- amorphous Al2O3 on amorphous InGaZn4O7, Zn atom (bonded to 5 O at 1.96 to 2.25 Å; 2.4 Å into the amorphous InGaZn4O7 from the interface) in a stack: HSE06 (remark: one small model of the interface) Zn IAO charge (ground state) 1.49 e
- non-crystalline HfO2 layer over a non-crystalline InGaZnO4 underlayer, Zn atom (bonded to 4 O at 1.93 to 2.19 Å; 0.1 Å into the amorphous HfO2 from the interface) in a stack: HSE06 (remark: one small model of the interface) Zn IAO charge (ground state) 1.51 e
- amorphous HfO2 on amorphous In3GaZn2O8, Zn atom (bonded to 4 O at 1.90 to 2.07 Å; 6.1 Å into the amorphous In3GaZn2O8 from the interface) in a stack: HSE06 (remark: one small model of the interface) Zn IAO charge (ground state) 1.52 e
- amorphous SiO2 on amorphous InGaZnO4, Zn atom (bonded to 4 O at 1.92 to 2.07 Å; 2.4 Å from the defect's centre; 6.1 Å into the amorphous InGaZnO4 from the interface) at an O vacancy with added H (charge +3; 6.3 Å into the amorphous InGaZnO4 from the interface) in a stack: HSE06 (remark: one small model of the interface; includes a wider rearrangement of the stack; atoms move off their sites; the passivant doesn't stay bonded at the defect) Zn IAO charge (ground state) 1.51 e
- amorphous Al2O3 on amorphous InGaZnO4, Zn atom (bonded to 4 O at 1.91 to 2.21 Å; 3.9 Å from the defect's centre; 1.8 Å into the amorphous InGaZnO4 from the interface) at an O vacancy with added 2 H (charge +4; 1.8 Å into the amorphous InGaZnO4 from the interface) in a stack: HSE06 (remark: one small model of the interface; includes a wider rearrangement of the stack; atoms move off their sites; the passivant doesn't stay bonded at the defect; the defect has rebonded away from its first site) Zn IAO charge (ground state) 1.53 e